Calculated properties

Within PBEsol+D3, LiSb3O8 (P21/c, No. 14) is found to have a theoretical widest band gap in the vicinity of the Fermi level of 1.084 eV and a theoretical electronic gap between occupied and empty levels of 1.084 eV.
A Ta-on-Pb substitution in plumbic oxide (Pnma, No. 62) (1 in every 8 substituted) was studied in r2SCAN meta-GGA (remark: doubtful), where its energy of substitution equals -7.7 eV.
The (110) surface of Mg2Hf2Ti (I4/mmm) (6.4 Å film) was studied in r2SCAN+SOC, where its N(E) within ~0.2 eV of E_F equals 1.198 states/eV per atom.
Within HSE06 hybrid DFT, a neutral native O interstitial in Cs3SO4F (P-43m, No. 215) (supercell of 36 atoms) (remark: doubtful: differences from other cells or methods may come from unequal k-meshes, smearings or other settings) is found to have a largest on-site spin moment of 1.422 μB.
a UFe2Si2(100) slab (I4/mmm, No. 139) (slab thickness = 3.9 Å) was studied in SOGGA, where its surface energy σ equals 2.2 J/m^2.
A Na-on-Sr substitution (next to 12 Rh and 6 Zn) in Sr2Rh5Zn5 (Pmmm, No. 47) (1 in every 4 substituted) was studied in DFT (PBEsol), where its energy of substitution equals 1.9 eV.
a Ba3RuN3(0001) slab (P63/m, No. 176) (slab thickness = 5.5 Å) was studied in DFT-LDA, where its vacuum work function equals 1.3 eV.
Within r2SCAN+SOC, a Sn-on-Al substitution (8-fold site) in BaGa4Al3 (P4/mmm, No. 123) (1 in every 12 substituted) is found to have a N(E) within ~0.4 eV of E_F of 0.266 states/eV per atom.
A Sn-on-Al substitution (site 2 of 2) in VFe4Al3 (P4/mmm, No. 123) (1 in every 12 substituted) was studied in optB86b-vdW (remark: doubtful), where its total spin magnetic moment of the cell equals 4.432 μB.
Within DFT-LDA, a neutral La vacancy in CaLaNi4In2 (Pmm2) (32-atom cell, from the pure elements) (remark: doubtful: it includes the strain energy of another functional's geometry) is found to have a defect formation enthalpy ΔH_f of 3.6 eV.
A N-on-C substitution (site 1 of 3) in Nb2V2C3 (R3m, No. 160) (1 in every 12 substituted) was studied in HSE06 hybrid DFT, where its N(E) within ~0.4 eV of E_F equals 0.353 states/eV per atom.
Within HSE06 hybrid DFT, the (111) surface of La6CSb2 (Fm-3m) (11.5 Å film) (remark: doubtful: it includes the strain energy of another functional's geometry) is found to have a surface energy σ of 0.6 J/m^2.